Within r²SCAN, a substitutional Pb impurity at the As site (5-fold site) in La2Pd4As3Te [C222] (1 out of 9) is found to have a DOS near E_F (about ±0.4 eV) of 0.431 states/eV per atom. Within r2SCAN-L, HfZr2PtAu2Al3 [Amm2] is found to have a DOS near E_F (about ±0.4 eV) of 0.415 states/eV per atom. Within PBEsol, a substitutional Cd impurity at the Ag site in Au2Ag [Fddd] (1 out of 8) is found to have a DOS near E_F (about ±0.4 eV) of 0.299 states/eV per atom. A neutral Ga-on-Fe antisite in FeInGaO4 [Imma] (calculated in a cell of 28 atoms) was studied in r²SCAN, where its DOS near E_F (about ±0.4 eV) equals 0.140 states/eV per atom, its spin polarization near the Fermi level equals -71.18 %, its net spin magnetization integrated over the cell equals 11.79 μB and its largest local spin magnetic moment μ_spin equals 3.531 μB. A substitutional Ag impurity at the Cu site in HfCu2 [P6/mmm] (1 out of 24) was studied in LDA, where its DOS near E_F (about ±0.4 eV) equals 0.541 states/eV per atom. A substitutional Hf impurity at the Sc site in ScRuNiZn [F-43m] (1 out of 8) was studied in HSE12s, where its DOS near E_F (about ±0.4 eV) equals 0.377 states/eV per atom. A neutral Ni-on-Co antisite (site 1 of 2) in FeCo2NiSe6 [R3] (calculated in a cell of 30 atoms) was studied in PBEsol, where its DOS near E_F (about ±0.4 eV) equals 0.689 states/eV per atom. CaLa2Pd [Pnma] was studied in r2SCAN+rVV10+SOC, where its DOS near E_F (about ±0.4 eV) equals 1.051 states/eV per atom. Within SOGGA11, Y2Pd3Pt3Si [P1] is found to have a DOS near E_F (about ±0.4 eV) of 0.311 states/eV per atom. Within HSE06, a substitutional Cd impurity at the Ga site in ordered In0.5Ga0.5S [I4/mcm] (1 out of 8) is found to have a DOS near E_F (about ±0.4 eV) of 0.174 states/eV per atom. Sr2Cu3InSn4 [C222] was studied in optB88-vdW, where its DOS near E_F (about ±0.4 eV) equals 0.325 states/eV per atom. Within PBEsol, As substituting for In in TiAl3-type Pd3In [I4/mmm] (1 in 8) is found to have a DOS near E_F (about ±0.4 eV) of 0.469 states/eV per atom. NbPt12Al3 [P4/mmm] was studied in HSE06, where its DOS near E_F (about ±0.4 eV) equals 0.356 states/eV per atom. NbVMn2 [P4/mmm] was studied in LDA, where its DOS near E_F (about ±0.4 eV) equals 0.605 states/eV per atom. Within r2SCAN+rVV10, a neutral Pd vacancy in Ta2PdSe6 [C2/m] (45-atom cell) is found to have a DOS near E_F (about ±0.4 eV) of 0.246 states/eV per atom. Au3In3Sn [R-3] was studied in BEEF-vdW, where its DOS near E_F (about ±0.4 eV) equals 0.396 states/eV per atom. A neutral Fe-on-B antisite (site 1 of 3) in HfFeB4 [Cmmm] (calculated in a cell of 24 atoms) was studied in HSEsol, where its DOS near E_F (about ±0.4 eV) equals 0.206 states/eV per atom. Within PBEsol, a neutral Y vacancy in LaYOs4 [F-43m] (48-atom cell) is found to have a DOS near E_F (about ±0.4 eV) of 1.181 states/eV per atom. A neutral Zr vacancy (site 1 of 2) in Zr2TiNb3N6 [P3m1] (calculated in a cell of 48 atoms) was studied in HSE06, where its DOS near E_F (about ±0.4 eV) equals 0.290 states/eV per atom. Ta5TiC5Si [Cm] was studied in r2SCAN+D3(BJ)-ATM+SOC, where its DOS near E_F (about ±0.4 eV) equals 0.317 states/eV per atom. A substitutional Hf impurity at the Y site in Y2Sc6O [Fm-3m] (1 out of 8) was studied in HSE06, where its DOS near E_F (about ±0.4 eV) equals 1.173 states/eV per atom. Within HSE12+SOC, CaRuBi2O8 [P2/m] is found to have a DOS near E_F (about ±0.4 eV) of 0.108 states/eV per atom. Si4C [Imm2] was studied in r²SCAN, where its DOS near E_F (about ±0.4 eV) equals 0.054 states/eV per atom. Te substituting for Sb (next to 5 In and 1 Sb) in In3AsSb2 [C2/m] (1 in 8) was studied in vdW-DF-cx, where its DOS near E_F (about ±0.4 eV) equals 0.406 states/eV per atom.